Within DFT-PBEsol, ordered Zr0.5Ti0.5Si [Pmn2_1, orthorhombic] is found to have a N(E) within ~0.2 eV of EF of 0.290 states/eV per atom.

The (1 0 1) surface of Y2BiO2 (yttrium bismuth oxide) [I4/mmm, tetragonal] (3.7 Å film) was studied in DFT-PBEsol, where its vacuum work function equals 3.47 eV.

Within DFT-PBEsol, PdPtGeSi [Pmc2_1, orthorhombic] is found to have an average volume per atom of 15.4 Å³/atom.

The (100) surface of YCuAs2 [P4/nmm] (7.7 Å film) was studied in DFT (r2SCAN), where its N(E) within ~0.2 eV of EF equals 0.165 states/eV per atom.

Al2In3AsSb4 [R3m, rhombohedral] was studied in DFT-PBEsol, where its E_form equals -0.09 eV/atom.

The (11-20) surface of ZnK4CSe [R3m, rhombohedral] (13.8 Å film) was studied in r2SCAN+SOC (remark: doubtful: it includes the strain energy of another functional's geometry), where its surface energy γ equals 0.31 J m-2.

VRuCoNiSi8 [Cm] was studied in MACE-MPA-0 (machine-learned potential), where its E_form equals -0.30 eV/atom.

Within revTPSS, LiPtF6 [R-3] (remark: doubtful) is found to have a N(E) within ~0.4 eV of EF of 0.608 states/eV per atom.

Within DFT (LDA), the Si(Ga) defect in zincblende gallium(III) nitride (1 in 16) is found to have a theoretical largest energy gap near the Fermi level of 1.815 eV and a theoretical HOMO-LUMO energy gap ΔEHL of 0.000 eV. In the lab, undoped GaN (cubic, F-43m) shows a band gap of 3.23 eV (300 K).

Within DFT (r2SCAN), a neutral Nb vacancy in a sheet of NbWS3Se (36-atom cell, from the pure elements) (remark: doubtful: it includes the strain energy of another functional's geometry) is found to have an energy of formation of 6.99 eV.

WTa2CN2 [Pm, monoclinic] was studied in PET-OMat-S (machine-learned potential), where its average volume per atom equals 10.8 Å³/atom.

Within DFT-PBE, a (001) film of manganese phosphide (about 9 Å thick, with B for the outermost P) is found to have a N(E) within ~0.2 eV of EF of 0.772 states/eV per atom, a spin polarization near the Fermi level of -26.96 % and a largest local magnetic moment (spin contribution) of 1.912 μB.